Computed values

Y4AsSb2Se (#10) by LDA → formation energy from the elements -1.55 eV atom⁻¹
C2ClNO (P-1) by HSE06+D3 → calculated energy band gap 5.14 eV
ReRuFeAl (F-43m) by MACE-MPA-0 (machine-learned potential) → formation energy from the elements -0.10 eV atom⁻¹
SiSeS (Pbcm), Pbcm order with 67% unlike pairs by rev-vdW-DF2 → energy relative to the Pbcm ordering with 33% unlike pairs 2.117 meV per atom
fcc Ni by CHGNet 0.3.0 (machine-learned potential) → bulk modulus K 216 GPa [expt.: bulk modulus 176 GPa (fcc, commercial purity)]
MgZnNa4Si2Se8 (#38) by HSE06 → mean atomic volume 26.9 Å³ per atom
Zn5OTe4 (#82) by HSE06 → strong-absorption edge at α = 10 × 10⁴ cm⁻¹ 2.652 eV, reflectance at 589 nm 24.80 %, refractive index at 589 nm 2.974, extinction coefficient k at 589 nm 0.160, refractive index at 193 nm 1.880, extinction coefficient k at 193 nm 2.236
In3Se4 (#166), -3.6% [1-100] uniaxial strain by r²SCAN+D4+SOC → calculated energy band gap 0.00 eV [expt.: In3Se4 (phase not stated): optical gap 0.55 eV (approximate, self-doped n-type)]
Pd4Ag3Sn2 (#12), at the lattice parameters of Pd4Cu3Sn2 by HISS → calculated energy band gap 0.00 eV
HfZr2S5Te (P1), +1% biaxial strain in the (001) plane by HSE06+D3 → longest center-to-vertex distance in the Hf coordination polyhedron 2.547 Å, ε⊥ (normal to the (001) plane) -0.397 %
BaCaBiBr (#166), at the lattice parameters of BaCaSbBr by LAK → conduction-band effective mass 0.66 m₀
KV2S2O (P4/mmm), +0.8% biaxial strain in the (001) plane by PBEsol+DMFT → long-time d-shell moment in the paramagnet (maximum over sites) 2.019 μ_B, max. d-shell μ_inst 2.426 μ_B
NaGaTe2 (P-4m2), +0.5% biaxial strain in the (001) plane by HSE06 → calculated energy band gap 1.12 eV
KAlSe2 (#140) by HLE17 → directionally averaged hole effective mass (harmonic mean) 1.563 m₀, optical transition energy (median) 6.992 eV
La4SnAsTe2 (P2/m) by r2SCAN → a 7.890 Å, lattice parameter b 4.554 Å, c-axis length 7.962 Å, calculated density 6.178 g/cm^3, mean nearest-neighbour (NN) spacing 3.177 Å, β (conventional cell) 109.3 °
LiYbTe2 (#227) by PET-OMat-S (machine-learned potential) → formation energy from the elements -1.27 eV atom⁻¹
C8H18N2O4 (#12) by rVV10 → lowest Γ-point phonon frequency excluding acoustic modes (imaginary reported as negative) -109.6 cm^-1
Be2Hg3S4Se (Imm2) by HSE06 (remark: doubtful: two programs disagree under PBEsol) → c-axis length 29.06 Å
L12 CrPt3 (#221), (110)-plane biaxial strain: -1.5% by PBEsol → calculated density 18.69 g/cm^3, mean nearest-neighbour (NN) spacing 2.688 Å, smallest first-neighbour distance of platinum 2.688 Å, longest center-to-vertex distance in the Pt coordination polyhedron 2.770 Å, ε⊥ (normal to the (110) plane) 1.472 %
MnCuCo4Sn2 (#123), (001)-plane biaxial strain: +0.75% by HISS (remark: doubtful: it relaxed to a cell whose proportions differ from the given one's by over 8%) → calculated energy band gap 0.00 eV
NaCl-type USb by HISS → magnetic moment per atom 1.50 μB/atom
MnPdSb4 (#10), ↑↑ spin arrangement by PBEsol → calculated energy band gap 0.00 eV
Mn2O3 (#148) by r2SCAN (remark: without LO-TO splitting) → highest phonon wavenumber at q = 0 (without LO–TO splitting) 596 cm^-1
Cs2LiVI6 (#164) by vdW-DF2 → density of states within about 0.2 eV of the Fermi energy 0.719 states/eV per atom, spin polarization around the Fermi energy 99.30 %, largest single-site spin moment (m_max) 2.186 μ_B
Co3AgRu3 (#107) by PBEsol → formation energy from the elements 0.26 eV atom⁻¹
Cs3AlF6 (#225) by PBEsol → formation energy from the elements -3.17 eV atom⁻¹
AlGaTe2 (#8), (001)-plane biaxial strain: -1.5% by DD-r²SCANH → calculated energy band gap 1.78 eV
V2WSiGe5 (#1), -1.2% [010] uniaxial strain by r2SCAN → longest center-to-vertex distance in the V coordination polyhedron 2.799 Å, average strain perpendicular to the loading direction 0.218 %
Ba4Sn3Ge9 (#8), +1.6% [001] uniaxial strain by PBEsol → mean atomic volume 25.4 Å³ per atom
Mn2Cr3AlS8 (#166) by r2SCAN → largest single-site spin moment (m_max) 4.270 μ_B
Co2NiGa (#123), udud magnetic order by PBEsol → mean nearest-neighbour (NN) spacing 2.451 Å
Sn5STe4 (Imm2), at 8 GPa by PET-MAD-S 1.6 (machine-learned potential) → mean atomic volume 27.0 Å³ per atom